- Ba2Ir12Si7 (space group P-6): r2SCAN meta-GGA interband ε2 (3 eV) 15, interband ε2 (5 eV) 7.8
- CoPd2Se6 (space group C2/m, #12): r2SCAN+rVV10 interband ε2 (3 eV) 13, interband ε2 (5 eV) 4.6